DFT results

We ran optB88-vdW//rev-vdW-DF2 on SiH(CH3)3* → Si(CH3)3* + H* on Ru(0001) already carrying 5.9 × 10¹⁴ CH3/cm² (in-plane cell area 1.02 nm²) (remark: the same calculation in rev-vdW-DF2 missed its lab check on clean surfaces' barriers; the clean surface's value is doubtful) and found that its transition-state energy relative to that on the clean surface, both referenced to the gas phase is -0.03 eV.
When the reaction Ni(acac)2* → Ni(acac)* + acac* on Ni/Si-terminated NiSi(111) precovered with 7.8 Ni per nm² (1.54 nm² cell, acac: acetylacetonate) is calculated with optB88-vdW//rev-vdW-DF2 (remark: the same calculation in rev-vdW-DF2 missed its lab check on clean surfaces' barriers; the surface itself rearranges; DFT didn't follow the whole path; the clean surface's value is doubtful; it binds differently on the clean surface), the transition-state energy relative to that on the clean surface, both referenced to the gas phase is 0.37 eV.
When CH3CH2OH* → CH3CH2O* + H* on Mo(110) already carrying 2.9 × 10¹⁴ (CH3)3CN/cm² (in-plane cell area 1.75 nm²) is calculated with RPBE//rev-vdW-DF2 (remark: the clean surface's cell may differ in width), the transition-state energy relative to that on the clean surface, both referenced to the gas phase is 0.98 eV.
When the reaction TiCpCl3* → TiCpCl2* + Cl* on Si-terminated C54-TiSi2(111) precovered with 7.3 CH3 per nm² (in-plane cell area 1.36 nm²) is calculated with optB88-vdW//rev-vdW-DF2 (remark: the same calculation in rev-vdW-DF2 missed its lab check on clean surfaces' barriers; the barrier may be too high, as the path starts above the reactants' lowest state; the surface itself rearranges; counts from the reactant's rearranged layer; the top may be too high, as its layer is in a higher form than the reactant's; may include a further rebuilding of the surface; it binds differently on the clean surface), the transition-state energy relative to that on the clean surface, both referenced to the gas phase is 0.56 eV.
We ran r2SCAN+rVV10//rev-vdW-DF2 on the splitting of SiH3N(CH3)2* into N(CH3)2* and SiH3* on the silicon-terminated (111) face of NiSi2 already carrying 15.6 adsorbed nickel atoms per square nanometer (in-plane cell area 1.15 nm²) (remark: the same calculation in rev-vdW-DF2 missed its lab check on clean surfaces' barriers; it binds differently on the clean surface; the clean surface's value is doubtful) and found that its transition-state energy relative to that on the clean surface, both referenced to the gas phase is -0.95 eV.
When the reaction HCOOH* → CHOH* + O* on Ir(211) precovered with 1.6 hfac per nm² (1.82 nm² cell, hfac: hexafluoroacetylacetonate) is calculated with RPBE//rev-vdW-DF2 (remark: the clean surface's cell may differ in width), the transition-state energy relative to that on the clean surface, both referenced to the gas phase is -0.03 eV.
We ran RPBE//rev-vdW-DF2 on CH3CH(CH3)OH* → CH3C(CH3)OH* + H* on Rh(111) at a MeCp precoverage of 1.9 nm⁻² (in-plane cell area 1.57 nm²) (remark: it binds differently on the clean surface; the clean surface's cell may differ in width) and found that its transition-state energy relative to that on the clean surface, both referenced to the gas phase is 0.26 eV.
When the reaction SiH* → H* + Si* on Si-terminated Mo3Si(110) precovered with 4.4 Cl per nm² (in-plane cell area 1.35 nm²) is calculated with r2SCAN+rVV10//rev-vdW-DF2 (remark: the same calculation in rev-vdW-DF2 missed its lab check on clean surfaces' barriers; the clean surface's value is doubtful), the transition-state energy relative to that on the clean surface, both referenced to the gas phase is -0.07 eV.